Calculated properties

Calculations on the reaction Si-Si + HF → Si-F + H-Si of one molecule with one Si-Si bond in SiOₓ glass (x = 1.75, simulated as Si40O70) (local geometry of one site picked for a low-lying saddle point: 2.29 Å bond from the attacked Si (bound to 3 O, 1 Si) to the leaving Si (bound to 3 O, 1 Si, angles to the bond 100°, 109° and 120°)) with r2SCAN+rVV10 (remark: this method missed its lab check on reaction energies; the glass is a bond-switching model) yield a ΔrG at 25 °C and gas partial pressures of 1 bar each of -0.69 eV, a ΔrG at 400 °C and gas partial pressures of 1 bar each of -0.09 eV and a ΔrG at 900 °C and gas partial pressures of 1 bar each of 0.70 eV.